[PBEsol] tetragonal Ti2RuAl [P4/mmm]: G = 51.9 GPa, Young's modulus (Y) = 141 GPa
[r2SCAN+rVV10] La2Th3 [R-3m]: K0 = 42 GPa
[r2SCAN] hexagonal WN2 [P6_3/mmc], non-spin-polarized: ρ_calc = 12.33 g cm⁻³, E_coh = 6.21 eV atom⁻¹ [expt.: WN2 (hexagonal): density 7700 kg/m³]
[PBEsol+DMFT at 600 K, paramagnetic] monoclinic Hf5MoN6 [C2/m]: DMFT mass renormalization = 1.03, γ_DMFT per f.u. = 12.6 mJ/(mol K²), instantaneous local moment (DFT+DMFT) = 1.58 Bohr magnetons, long-time local moment from DMFT = 0.10 Bohr magnetons, paramagnetic DMFT band gap = 0.0 eV